| compound | case | theory | remark | IP [eV] |
|---|---|---|---|---|
| Bi4S3Te3 | sheet, +1.6% biaxial strain in its plane | PBE+D3(BJ) | - | 5.58 |
| In3Al2GaSe6 | sheet, +2.25% uniaxial strain along a shortest lattice vector, other dimensions held | HSE06@PBE | doubtful | 6.54 |
| PbSnCl4 (lead tin chloride) | two-dimensional (2D) nanosheet | DFT (PBEsol) | - | 6.66 |
| Ge2BiSb3Te8 | two-dimensional (2D) nanosheet | r2SCAN meta-GGA | doubtful | 4.67 |
| PtSSe | sheet | MS2 | doubtful | 6.57 |
| ordered In0.5Ga0.5Se0.25S0.25Te0.5 | two-dimensional (2D) nanosheet | HSE06+D3(BJ) | doubtful | 5.90 |
| As2Te3 | sheet, +1.6% biaxial strain in its plane | PBE+D3 | - | 4.94 |
| TlGaSSe | two-dimensional (2D) nanosheet | DFT (PBE) | doubtful | 5.34 |
| BiSbS3 | sheet, -0.75% uniaxial strain in its plane, at right angles to a shortest lattice vector | DFT (PBE) | doubtful | 6.09 |
| ordered WTe1.5S0.5 | two-dimensional (2D) nanosheet | DFT-LDA | doubtful | 5.24 |
| CPH6F | two-dimensional (2D) nanosheet | r2SCAN meta-GGA | doubtful | 6.70 |
| In2TeSe | sheet, -1% uniaxial strain in its plane, at right angles to a shortest lattice vector | DFT-LDA | doubtful | 5.35 |
| SnZnTe2 | sheet, -1.5% biaxial strain in its plane | LAK | doubtful | 5.83 |
| tin(II) oxide (SnO) | two-dimensional (2D) nanosheet | DFT (PBEsol) | - | 5.49 |
| InSbSTe2 | two-dimensional (2D) nanosheet | DFT (PBE) | doubtful | 5.85 |
| tin(IV) oxide (SnO2) | two-dimensional (2D) nanosheet, on the lattice of PtO2 | HSE06 hybrid DFT | - | 9.83 |
| ordered Hf0.75Ti0.25S0.25Se1.75 | two-dimensional (2D) nanosheet, +1% biaxial strain in its plane | DFT-LDA | - | 5.69 |
| GeSSe | two-dimensional (2D) nanosheet, +2% biaxial strain in its plane | PBE+D3(BJ)-ATM+SOC | doubtful | 6.12 |
| LiBiCl4 (lithium bismuth chloride) | two-dimensional (2D) nanosheet | HSE06@PBE | - | 8.05 |
| ordered AlSe0.5S0.5 | two-dimensional (2D) nanosheet | r2SCAN meta-GGA | - | 6.20 |
| SnGeRhVTe6 | two-dimensional (2D) nanosheet, +4.8% biaxial strain in its plane | PBEsol+U | doubtful | 5.30 |
| WSeTe | sheet, +0.5% uniaxial strain along a shortest lattice vector | DFT (PBE) | - | 4.79 |
| ordered PbS0.5Se0.5 | two-dimensional (2D) nanosheet | r2SCAN+rVV10 | doubtful | 4.51 |
| ordered W0.5Mo0.5S2 | two-dimensional (2D) nanosheet, +3% uniaxial strain in its plane, at right angles to a shortest lattice vector, other dimensions held | DFT-LDA | - | 6.04 |
| boron nitride (BN) | two-dimensional (2D) nanosheet | revPBE+D3 | - | 5.82 |
| GaAsP2 | sheet, +1.5% uniaxial strain along a shortest lattice vector | r2SCAN meta-GGA | doubtful | 5.98 |
| PbSe | sheet | DFT (PBE) | - | 4.49 |
| chromium germanium tritelluride (CrGeTe3) | two-dimensional (2D) nanosheet, +1.2% biaxial strain in its plane | DFT (PBE) | - | 5.00 |
| SnSSe | two-dimensional (2D) nanosheet, +2.4% uniaxial strain along a shortest lattice vector, other dimensions held | DFT (PBEsol) | doubtful | 6.37 |
| ordered WS0.5Se1.5 | two-dimensional (2D) nanosheet | DFT-LDA | doubtful | 5.68 |
| GeBiSbTe4 | sheet, +0.5% biaxial strain in its plane | HSE06@PBE | doubtful | 5.49 |
| plumbous bromide (PbBr2) | two-dimensional (2D) nanosheet, +2.4% biaxial strain in its plane | MS2 | - | 7.09 |